DFT results

r²SCAN+rVV10 gives SiP2O7 (10-10) (P63/m) a surface energy of 1.1 J/m^2. DFT-HSE06 gives K2SrO2 (Pbcn) a calculated energy band gap of 3.2 eV. DFT-r2SCAN predicts that Ti3O2 (R-3m) has a net magnetization of 0.0 Bohr magnetons per atom. DFT-r2SCAN gives Sr16Ta7MoO24N7F (Pm) a formation energy of -2.8 eV atom⁻¹. DFT-HSE06 gives AgNb2Se4 (Cmcm) a calculated smallest direct band-gap energy E_g,dir of 0.40 eV. r²SCAN+rVV10 predicts that InAlO2 (0001) (R-3m) has an E_vac − E_F of 3.9 eV. DFT-r2SCAN predicts that LaNiN3 (C2/m) has a density ρ of 4.97 g/cm3, an energy above the lowest-energy combination of other phases of 45 meV atom⁻¹ and an atomization energy per atom of 5.17 eV atom⁻¹. r²SCAN+rVV10 gives the (14-50) face of (SF6)(F2) (R-3) a surface energy of 0.1 J/m^2. DFT-r2SCAN gives the (10-10) surface of Ga3O3N (R-3m) a surface energy of 1.6 J/m^2. DFT-r2SCAN predicts that the (331) surface of Pb2Pd2O7 (Fd-3m) has a surface energy of 0.8 J/m^2. RPBE predicts that GeSb7 (001) (Pm) has a H adsorption energy (RPBE) of -0.27 eV, an adsorption energy of OH calculated with the RPBE functional of -0.27 eV and a relative adsorption energy E_ad(H) − E_ad(OH) at the RPBE level of 0.00 eV. r²SCAN+rVV10 gives the (001) surface of RbMnAs (P4/nmm) a VBM depth below vacuum of 1.4 eV. DFT-r2SCAN predicts that Y4Mg3S9 (I41/amd) (face: (0 0 1)) has a proportion of the equilibrium crystal habit covered by {001} faces of 9 %. DFT-r2SCAN predicts that LuAsO4 (Cmcm) has a density ρ of 6.23 g/cm3, an energy above the lowest-energy combination of other phases of 97 meV atom⁻¹ and an atomization energy per atom of 5.58 eV atom⁻¹. r²SCAN+rVV10 gives Cs2Hf2O5 (001) (C2/m) a VBM depth below vacuum of 4.7 eV. r²SCAN+U predicts that UTaO5 (C2/c) has a net magnetization of 0.0 Bohr magnetons per atom. r²SCAN+rVV10 predicts that NaTaTe2 (P63/mmc) has an incompressibility of 55 GPa. DFT-PBEsol gives NaAuIn2S4 (I-42m) a V/N of 25 Å³ per atom. RPBE predicts that Co4GeP3 (011) (Pm) has a H adsorption energy (RPBE) of -0.21 eV. DFT-r2SCAN gives Na2ZnNiO4 (P2/c) a formation energy of -1.5 eV atom⁻¹. DFT-r2SCAN predicts that K2AuTaO4 (P4/mmm) has a V/N of 16 Å³ per atom. r²SCAN+rVV10 predicts that In2(NH2)S2F (100) (C2/m) has an ionisation potential from a semi-local functional of 6.50 eV and an electron affinity E_ea calculated with a semilocal XC functional of 5.16 eV. r²SCAN, without spin-orbit coupling, over all directions predicts that KY2AgO4 (P-3m1) has an electron effective mass m* of 1.27 m0. DFT-r2SCAN gives CsPd3GeSi (P-6m2) a net magnetization of 0.0 Bohr magnetons per atom.